HSE06 on r2SCAN geometries gives an O atom (bonded to 3 In and 1 Zn; 3.63 Å from the defect) at an O vacancy (charge 0; the missing O was bonded to 2 In and 2 Zn; nearest metals In at 1.6 Å, Zn at 1.9 Å, In at 2.2 Å, Zn at 2.7 Å and In at 3.8 Å) in amorphous ternary oxide containing indium and zinc in a mole ratio of 5 to 1 (remark: such values missed their lab check; a learned potential made the glass; it may ionize in a larger cell) a ¹⁷O quadrupole coupling constant (C_Q) of 1.57 MHz. HSE06 gives P-on-In defect near the interface of Al2O3 on an In-terminated InP(001) substrate (3.0 Å into the InP from interface 1, the upper cation-terminated (001) face of InP against Al2O3, at a site bonded to 4 P, Fermi level at the VBM of InP, against black P and tetragonal In) (remark: one site in one model; a hybrid's energy for a metal is a doubtful reference; not checked against measurements) a defect formation energy in charge state +1 of 1.87 eV.